Calculated properties

r²SCAN predicts that Ti4AlCN2 in P-6m2 has an E_form of -1.35 eV/atom.
SOGGA11 gives Hf3ZrS2Se6 in P3m1 (remark: doubtful: it includes the strain energy of another functional's geometry) an E_form of -1.44 eV/atom.
r²SCAN gives orthorhombic GaInBaO₄ in Imma an E_form of -2.13 eV/atom.
MS0 gives tetragonal Pt₃Co in P4/nmm (remark: doubtful: it includes the strain energy of another functional's geometry) an E_form of -0.07 eV/atom.
PBEsol gives tetragonal Ni₄CoY₂Ge₃ in P4̄m2 an E_form of -0.62 eV/atom.
HSE06 gives La5ScAs6 in C2/m (remark: doubtful: it includes the strain energy of another functional's geometry) an E_form of -1.75 eV/atom.
LAK gives rhombohedral Mn₁₂Si₅ in R32 (remark: doubtful: it includes the strain energy of another functional's geometry) an E_form of -0.08 eV/atom.
rMS-RPBEl gives orthorhombic AlGa₂N₂P in Imm2 (remark: doubtful: it includes the strain energy of another functional's geometry) an E_form of -0.35 eV/atom.
BEEF-vdW gives Nb2WMoCo8 in P3m1 (remark: doubtful: a missing or small moment may come from starting with too little spin, or none) an E_form of -0.03 eV/atom.
PBEsol gives PtB2SiO6 in R-3 an E_form of -1.85 eV/atom.
SCAN gives rhombohedral TaSiC₂ in R3m (remark: doubtful: it includes the strain energy of another functional's geometry) an E_form of 0.37 eV/atom.
PBEsol gives Co3BSn in Pm-3m an E_form of -0.19 eV/atom.